Calculated properties

crystal & symmetry & method & result \\
\hline
intermetallic LaZnAl₂ & Pnma & r2SCAN & La 5d orbital occupancy per atom 2.3; lanthanum 5d band centre (filled states only, Fermi level at zero) -1.69 eV; La 4f orbital occupancy per atom 0.1; lanthanum 4f band centre (filled states only, Fermi level at zero) -1.27 eV; Zn 3d orbital occupancy per atom 9.9; zinc 3d band centre (filled states only, Fermi level at zero) -7.43 eV \\
lithium manganese chromium oxide Li₃Mn₅Cr₃O₁₆ & Cm & r2SCAN+U & Mn 3d orbital occupancy per atom 4.8; normalized first moment of the occupied Mn 3d projected density of states about the VBM -4.66 eV; Cr 3d orbital occupancy per atom 4.1; normalized first moment of the occupied Cr 3d projected density of states about the VBM -2.17 eV; O 2p orbital occupancy per atom 5.0; normalized first moment of the occupied O 2p projected density of states about the VBM -3.63 eV \\
La6Ge2PN & P21/c & r2SCAN+rVV10 & Ge 4p orbital occupancy per atom 3.0; germanium 4p band centre (filled states only, Fermi level at zero) -1.59 eV; P 3p orbital occupancy per atom 3.7; phosphorus 3p band centre (filled states only, Fermi level at zero) -2.53 eV; N 2p orbital occupancy per atom 3.9; nitrogen 2p band centre (filled states only, Fermi level at zero) -2.96 eV \\
intermetallic YHfRh & C2/m & r2SCAN & Y 4d orbital occupancy per atom 2.0; yttrium 4d band centre (filled states only, Fermi level at zero) -1.91 eV; Hf 5d orbital occupancy per atom 2.9; hafnium 5d band centre (filled states only, Fermi level at zero) -2.14 eV; Rh 4d orbital occupancy per atom 8.3; rhodium 4d band centre (filled states only, Fermi level at zero) -3.12 eV \\
bismuth magnesium vanadium oxide BiMgVO₅ & P2₁/c & r2SCAN & Bi 6s orbital occupancy per atom 1.7; normalized first moment of the occupied Bi 6s projected density of states about the VBM -7.68 eV; Bi 6p orbital occupancy per atom 1.3; normalized first moment of the occupied Bi 6p projected density of states about the VBM -3.15 eV; V 3d orbital occupancy per atom 2.9; normalized first moment of the occupied V 3d projected density of states about the VBM -3.24 eV \\
intermetallic Ba₃Ga₂Al₃ & P6₃/mmc & r2SCAN & Al 3p orbital occupancy per atom 2.4; aluminum 3p band centre (filled states only, Fermi level at zero) -2.49 eV \\
intermetallic CuAl & Pmma & r2SCAN & Cu 3d orbital occupancy per atom 9.7; copper 3d band centre (filled states only, Fermi level at zero) -4.40 eV; Al 3p orbital occupancy per atom 2.6; aluminum 3p band centre (filled states only, Fermi level at zero) -4.78 eV \\
C₂H₆BaN₈O₄ & C2/c & r2SCAN+rVV10 & Ba 5p orbital occupancy per atom 6.0; normalized first moment of the occupied Ba 5p projected density of states about the VBM -10.76 eV; C 2p orbital occupancy per atom 1.9; normalized first moment of the occupied C 2p projected density of states about the VBM -6.54 eV; O 2p orbital occupancy per atom 4.9; normalized first moment of the occupied O 2p projected density of states about the VBM -3.72 eV \\
La2Ni2Ga & Immm & r2SCAN & Ga 4s orbital occupancy per atom 1.2; gallium 4s band centre (filled states only, Fermi level at zero) -6.57 eV; Ga 4p orbital occupancy per atom 2.3; gallium 4p band centre (filled states only, Fermi level at zero) -2.15 eV \\
plutonium monosilicide & Pnma & r2SCAN & Pu 6d orbital occupancy per atom 2.3; plutonium 6d band centre (filled states only, Fermi level at zero) -2.73 eV; Pu 5f orbital occupancy per atom 5.4; plutonium 5f band centre (filled states only, Fermi level at zero) -1.11 eV; Si 3p orbital occupancy per atom 2.6; silicon 3p band centre (filled states only, Fermi level at zero) -2.99 eV \\
Pr2Zn5Pb & Cmcm & r2SCAN & Pr 5d orbital occupancy per atom 2.7; praseodymium 5d band centre (filled states only, Fermi level at zero) -1.92 eV; Zn 3d orbital occupancy per atom 10; zinc 3d band centre (filled states only, Fermi level at zero) -7.34 eV; Pb 6s orbital occupancy per atom 1.6; lead 6s band centre (filled states only, Fermi level at zero) -8.96 eV \\
LaAmO4 & R-3m & r2SCAN & Am 5f orbital occupancy per atom 5.8; americium 5f band centre (filled states only, Fermi level at zero) -1.74 eV; O 2p orbital occupancy per atom 4.6; oxygen 2p band centre (filled states only, Fermi level at zero) -2.72 eV \\
La15Ni8O32 & Cm & r2SCAN+U & La 5d orbital occupancy per atom 1.2; lanthanum 5d band centre (filled states only, Fermi level at zero) -3.43 eV; La 4f orbital occupancy per atom 0.2; lanthanum 4f band centre (filled states only, Fermi level at zero) -2.56 eV; Ni 3d orbital occupancy per atom 8.1; nickel 3d band centre (filled states only, Fermi level at zero) -3.80 eV \\
Co2CrGe & P4/mmm & r2SCAN & Co 3d orbital occupancy per atom 7.9; cobalt 3d band centre (filled states only, Fermi level at zero) -1.98 eV; Cr 3d orbital occupancy per atom 5.2; chromium 3d band centre (filled states only, Fermi level at zero) -1.80 eV; Ge 4s orbital occupancy per atom 1.4; germanium 4s band centre (filled states only, Fermi level at zero) -9.86 eV \\
calcium silver bismuth antimonide Ca₂Ag₂BiSb & Pm & r2SCAN+rVV10 & Ag 4d orbital occupancy per atom 9.9; silver 4d band centre (filled states only, Fermi level at zero) -5.77 eV; Bi 6s orbital occupancy per atom 1.8; bismuth 6s band centre (filled states only, Fermi level at zero) -11.45 eV; Bi 6p orbital occupancy per atom 4.5; bismuth 6p band centre (filled states only, Fermi level at zero) -2.68 eV \\
As₂S₆U & P4₂/m & r2SCAN+rVV10 & U 6d orbital occupancy per atom 2.8; U 5f orbital occupancy per atom 2.8; normalized first moment of the occupied U 5f projected density of states about the VBM -1.29 eV; As 4s orbital occupancy per atom 1.7; normalized first moment of the occupied As 4s projected density of states about the VBM -10.42 eV; As 4p orbital occupancy per atom 2.7 \\
intermetallic Ta₆MnGa₂ & P6̄2m & r2SCAN & Ga 4p orbital occupancy per atom 2.5; gallium 4p band centre (filled states only, Fermi level at zero) -3.09 eV \\
NaO₈S₂Tl & C2/m & r2SCAN & Tl 6s orbital occupancy per atom 0.7; normalized first moment of the occupied Tl 6s projected density of states about the VBM -6.55 eV; Tl 6p orbital occupancy per atom 0.7; normalized first moment of the occupied Tl 6p projected density of states about the VBM -5.53 eV; S 3p orbital occupancy per atom 1.2; normalized first moment of the occupied S 3p projected density of states about the VBM -6.02 eV \\
Ba5Al2Ge7 & C2/m & r2SCAN & Ba 5p orbital occupancy per atom 6.0; barium 5p band centre (filled states only, Fermi level at zero) -14.01 eV; Al 3p orbital occupancy per atom 2.3; aluminum 3p band centre (filled states only, Fermi level at zero) -3.73 eV; Ge 4s orbital occupancy per atom 1.5; germanium 4s band centre (filled states only, Fermi level at zero) -8.29 eV \\
barium lanthanum titanium oxide Ba₃LaTi₄O₁₂ & P4/mmm & r2SCAN+U & Ti 3d orbital occupancy per atom 2.0; titanium 3d band centre (filled states only, Fermi level at zero) -5.52 eV; O 2p orbital occupancy per atom 5.0; oxygen 2p band centre (filled states only, Fermi level at zero) -4.93 eV \\
yttrium cobalt germanide Y₂CoGe₄ & Amm2 & r2SCAN & Y 4d orbital occupancy per atom 2.2; yttrium 4d band centre (filled states only, Fermi level at zero) -2.66 eV; Co 3d orbital occupancy per atom 8.0; cobalt 3d band centre (filled states only, Fermi level at zero) -1.83 eV; Ge 4s orbital occupancy per atom 1.4; germanium 4s band centre (filled states only, Fermi level at zero) -8.75 eV \\
intermetallic YZrCu₂Ga₂ & P6̄m2 & r2SCAN & Ga 4s orbital occupancy per atom 1.2; gallium 4s band centre (filled states only, Fermi level at zero) -6.67 eV; Ga 4p orbital occupancy per atom 2.6; gallium 4p band centre (filled states only, Fermi level at zero) -2.39 eV \\
strontium calcium tantalum oxide Sr₂CaTaO₆ & P2₁/c & r2SCAN & Ta 5d orbital occupancy per atom 2.3; tantalum 5d band centre (filled states only, Fermi level at zero) -3.08 eV; O 2p orbital occupancy per atom 5.1; oxygen 2p band centre (filled states only, Fermi level at zero) -1.59 eV \\
Ag9GaAl2 & P4/mmm & r2SCAN & Ag 4d orbital occupancy per atom 9.8; silver 4d band centre (filled states only, Fermi level at zero) -5.25 eV; Ga 4s orbital occupancy per atom 1.5; gallium 4s band centre (filled states only, Fermi level at zero) -6.44 eV; Ga 4p orbital occupancy per atom 2.6; gallium 4p band centre (filled states only, Fermi level at zero) -3.34 eV \\